Ta2CS2 (tantalum carbosulfide) (space group P-3c1) was studied in r²SCAN+rVV10, where its mass density equals 8.86 g/cm^3, its energy relative to the most stable decomposition products equals 22 meV/atom, its atomization energy per atom equals 7.18 eV per atom and its DOS at E_F equals 0.27 per eV per atom.

Within r2SCAN, Na2Ge2O5 (space group Pbca) is found to have a mass density of 3.91 g/cm^3, an energy relative to the most stable decomposition products of 23 meV/atom and an atomization energy per atom of 4.58 eV per atom.

Within r²SCAN+U, Cs4CoFe4AlGe6O24 (space group P-1) is found to have a mass density of 3.94 g/cm^3 and an energy relative to the most stable decomposition products of 55 meV/atom.

Within r2SCAN, HfOS (hafnium oxysulfide) (space group P2_13) is found to have a mass density of 8.21 g/cm^3, an energy relative to the most stable decomposition products of -4 meV/atom and an atomization energy per atom of 6.86 eV per atom.

Within LDA, C54 titanium digermanide is found to have a mass density of 7.09 g/cm^3, an energy relative to the most stable decomposition products of -54 meV/atom and a DOS at E_F of 0.35 per eV per atom. Measurements on it find a density of 6.69 g/cm³ (TiSi2 type, X-ray).

Nd7VO4Se8 (space group Pbam) was studied in r2SCAN, where its mass density equals 6.36 g/cm^3 and its energy relative to the most stable decomposition products equals -7 meV/atom.

CaAl2SiN4 (space group P3_121) was studied in r2SCAN, where its mass density equals 3.32 g/cm^3, its energy relative to the most stable decomposition products equals 79 meV/atom and its atomization energy per atom equals 5.61 eV per atom.

YTa3N6 (space group P2_1/m) was studied in r2SCAN, where its mass density equals 10.43 g/cm^3, its energy relative to the most stable decomposition products equals 59 meV/atom and its atomization energy per atom equals 7.02 eV per atom.

NaMgAlB14C6N8 (space group P3) was studied in r2SCAN, where its mass density equals 2.33 g/cm^3 and its atomization energy per atom equals 6.37 eV per atom.

MgV3O8 (space group P2_1/c) was studied in r²SCAN+U, where its mass density equals 3.40 g/cm^3 and its energy relative to the most stable decomposition products equals 3 meV/atom. Experimentally, MgV3O8 (orthorhombic) has a density of 3.42 g/cm³ (from X-ray cell).

Within r²SCAN+rVV10, ordered In0.75Al0.25As (space group P-43m) is found to have a mass density of 5.23 g/cm^3, an energy relative to the most stable decomposition products of 8 meV/atom and an atomization energy per atom of 3.41 eV per atom.

TlLuO2 (space group R-3m) was studied in r2SCAN, where its mass density equals 10.59 g/cm^3, its energy relative to the most stable decomposition products equals 104 meV/atom and its atomization energy per atom equals 5.58 eV per atom.

Al6TcSi16SeO48 (space group P1) was studied in r²SCAN+rVV10, where its mass density equals 2.95 g/cm^3, its energy relative to the most stable decomposition products equals 118 meV/atom and its atomization energy per atom equals 6.16 eV per atom.

Within r2SCAN, Zr4VN (space group C2/c) is found to have a mass density of 6.38 g/cm^3, an energy relative to the most stable decomposition products of 122 meV/atom, an atomization energy per atom of 5.93 eV per atom and a DOS at E_F of 0.53 per eV per atom.

Within r2SCAN, epsilon-zirconium dihydride is found to have a mass density of 5.64 g/cm^3, an energy relative to the most stable decomposition products of -58 meV/atom and a DOS at E_F of 0.18 per eV per atom. Measurements on ZrH2 (I4/mmm) find a density of 5.61 g/cm³ (fct).

Within r2SCAN, NdTaO4 (neodymium tantalate) (space group P2_1/c) is found to have a mass density of 7.82 g/cm^3 and an energy relative to the most stable decomposition products of 127 meV/atom.